Simulation summary

V₅MoSi₂ (space group P-4m2, no. 115), Ti incorporated on the vanadium sublattice (site 1 of 2), 1 in 20 by HLE17 => density of states within about 0.4 eV of the Fermi level 1.197 states/eV per atom